At the PBE level, a two-dimensional (2D) nanosheet of C (uniaxial strain of +0.5% in the sheet plane, transverse to the shortest primitive vector) shows a vertical height h between the lowest and highest atoms of 0.000 Å.